{"formula": "NbZrCN", "sg": "No. 156", "case": "neutral native N interstitial (N_{i}), supercell size: 36 atoms", "xc": "rev-vdW-DF2", "density of states within about 0.4 eV of the Fermi energy [states/eV per atom]": 0.251}
{"formula": "Au2Cu4MgZn", "sg": "C222", "xc": "DFT (r2SCAN)", "mass per unit volume [g/cm³]": 10.99, "mean nearest-neighbour distance [Å]": 2.678, "unit cell dimension a [Å]": 5.398, "lattice parameter b [Å]": 7.629, "unit-cell parameter c [Å]": 5.415, "mean Zn–neighbor distance (12 nearest neighbors) [Å]": 2.694}
{"formula": "NbRuPt2", "sg": "P4/mmm", "xc": "hybrid DFT (HSE06)", "elastic constant C33 [GPa]": 467.3, "elastic constant C44 [GPa]": 190.4, "Poisson's ratio from the Hill-averaged bulk and shear moduli": 0.273}
{"formula": "GaMg2", "sg": "No. 189", "xc": "DFT (r2SCAN)", "density of states within about 0.4 eV of the Fermi energy [states/eV per atom]": 0.384}
{"formula": "Co2Ir3Ru2", "sg": "No. 12", "case": "(100) surface plane, 4.3 Å slab", "xc": "r²SCAN+rVV10", "surface formation energy [J/m^2]": 2.87}
{"formula": "HgBe3Te4", "sg": "No. 215", "xc": "hybrid DFT (HSE06)", "theoretical bandgap [eV]": 1.70}
{"formula": "TiBaO3", "sg": "No. 11", "xc": "hybrid DFT (HSE06)", "theoretical direct gap Eg,dir [eV]": 5.428, "experiment": "TiBaO3 (P4mm): smallest direct gap 3.05 eV (298 K, optical absorption)"}
{"formula": "W2Nb2S7Se", "sg": "No. 1", "xc": "DFT (LDA)", "density of states within about 0.4 eV of the Fermi energy [states/eV per atom]": 0.495}